DFT results

Calculations on La4Ni3RuSi4 (P-4m2) with DFT (r2SCAN) yield a site-projected magnetic moment of Ru of 0.18 Bohr magnetons.